First-principles data

According to PET-MAD-S 1.6 (machine-learned potential), InAuO3 in C2/c (under biaxial strain of -2% in the (010) plane) has an energy relative to the unstrained cell of 7.124 meV/atom and a mean in-plane stress, positive in tension of -4.452 GPa.

According to PBE, Pb6OTe5 in C2/m (under biaxial strain of -1.2% in the (001) plane) has an energy relative to the unstrained cell of 1.348 meV/atom and a mean in-plane stress, positive in tension of -0.557 GPa.

At the PET-OMAD-S (machine-learned potential) level, Al2Cu2Se3Te in C2 (ε_[100] = +0.8%, uniaxial) shows an energy relative to the unstrained cell of 0.258 meV/atom and a uniaxial stress, positive in tension of 0.458 GPa.

At the PBEsol level, ScInO3 in R32 (shear strain of +0.75% between the [1-100] and [0001] directions) shows an energy relative to the unstrained cell of 0.150 meV/atom and a shear stress of 0.521 GPa.

At the PET-OMat-S (machine-learned potential) level, CuNiCo in P3m1 (under biaxial strain of +0.75% in the (10-10) plane) shows an energy relative to the unstrained cell of 1.154 meV/atom and a mean in-plane stress, positive in tension of 2.184 GPa.

At the PET-OMat-S (machine-learned potential) level, InNaO in P4/mmm (+1% biaxial strain in the (001) plane, other dimensions held) shows an energy relative to the unstrained cell of 0.994 meV/atom and a mean in-plane stress, positive in tension of 0.869 GPa.

At the GFN1-xTB (tight binding) level, SiSn in Fm-3m (under biaxial strain of +1.5% in the (001) plane) shows an energy relative to the unstrained cell of 7.894 meV/atom and a mean in-plane stress, positive in tension of 4.046 GPa.

According to AM05, Sn7Si in P3m1 (+1.5% biaxial strain in the (0001) plane) has an energy relative to the unstrained cell of 4.111 meV/atom and a mean in-plane stress, positive in tension of 1.371 GPa.

According to EAM (force field), α-Fe (ε_[001] = +2.4%, uniaxial) has an energy relative to the unstrained cell of 2.966 meV/atom and a uniaxial stress, positive in tension of 3.546 GPa.

According to PET-OMat-S (machine-learned potential), W2B in I4/mcm (-2% biaxial strain in the (001) plane) has an energy relative to the unstrained cell of 16.11 meV/atom and a mean in-plane stress, positive in tension of -10.77 GPa.

According to PET-OMAD-S (machine-learned potential), CrN in P-6m2 (under biaxial strain of -2.4% in the (11-20) plane) has an energy relative to the unstrained cell of 20.54 meV/atom and a mean in-plane stress, positive in tension of -18.20 GPa.

According to PBE, ZrTi3O8 in C222 (-2.4% uniaxial strain along [001], other dimensions held) has an energy relative to the unstrained cell of 6.956 meV/atom and a uniaxial stress, positive in tension of -7.071 GPa.